Calculated properties

InFeO$_3$ (#155), +1.5% [0001] uniaxial strain
functional: GGA-PBE
computed smallest direct gap: 0.954 eV

tetragonal barium dioxide, under uniaxial strain of +2% in the [100] direction, other dimensions fixed
functional: HSE06
computed smallest direct gap: 3.697 eV

ordered NaTa$_{0.5}$Nb$_{0.5}$O$_3$ (#146), biaxial ε$_∥$ = +1.5%, (0001) plane
functional: HSE06@PBE
computed smallest direct gap: 4.522 eV

zinc-blende Si$_{0.5}$Ge$_{0.5}$
functional: HSE06
computed smallest direct gap: 2.158 eV